## magnesium at the coincidence-lattice interface between Ru(0001) and the Ta-terminated (0001) face of WC-type TaN, substituting on the most open Ru site, one solute atom per 1.01 nm², matched at 16:13 surface cells, rotated by 13.9°, TaN strained by 2.2% and 2.2%
r²SCAN results
remark: not checked against measurements; an idealized interface, with no sites tried inside the TaN
segregation energy from a substitutional site in bulk Ru (negative if bound): -0.27 eV

## Ta(NtBu)(NEt2)3 adsorbed on fluorinated bixbyite In2O3(111), with 3.4 bridging F per nm², coverage 0.56 per nm², intact
HSE06-D3//r2SCAN+rVV10 results
remark: not checked against measurements; a bond of the surface opens
adsorption energy (negative if bound): -1.80 eV